First-principles data

Cs2Hg3S4 (Ibam, no. 72), structure relaxed with r2SCAN+rVV10
functional: mTASK
computed smallest valence-to-conduction band separation at the same k-point: 3.48 eV
lab value: band gap 2.81 eV (direct)